α-cristobalite SiO2(101) with 4.9 single silanols per nm², reaction O-Y(MeCp)2* + H2O → O-Y(MeCp)(OH)* + MeCpH (co-reactant's ligand exchange; following O-H* + Y(MeCp)3 → O-Y(MeCp)2* + MeCpH; the grafted Y is bonded to one O and one OH of the surface), 1.63 nm² cell by transition-state theory on rev-vdW-DF2//r2SCAN+rVV10 (remark: r2SCAN+rVV10 missed its lab check on barriers; the products lie above the transition state) -> log10 of the rate of crossing the barrier in s⁻¹ (from the gas at 1 Torr, per free site, 200 °C) 5.1, log10 of the rate of crossing the barrier in s⁻¹ (from the gas at 1 Torr, per free site, 300 °C) 4.6, log10 of the rate of crossing the barrier in s⁻¹ (from the gas at 1 Torr, per free site, 400 °C) 4.2, log10 of the rate constant of crossing the barrier in s⁻¹ (from the adsorbed state, 100 °C) 4.3, log10 of the rate constant of crossing the barrier in s⁻¹ (from the adsorbed state, 200 °C) 6.0, log10 of the rate constant of crossing the barrier in s⁻¹ (from the adsorbed state, 300 °C) 7.0